silanol-terminated SiO2 (α-cristobalite, (101) face) with 4.9 single ≡Si–OH sites per nm², adsorbed product of the step O-Hf(C5H5)(NMe2)2* + H → O-Hf(C5H5)(NMe2)* + HNMe2 (earlier: HfCp(NMe2)3 binds at O-H and loses NMe2 as HNMe2), adsorbed at a surface density of 0.61 × 10¹⁴ per cm²; r2SCAN on r2SCAN+rVV10 geometries (remark: the product may have lower forms); vacuum level with the adsorbate relative to that of the adsorbate-free surface -0.21 eV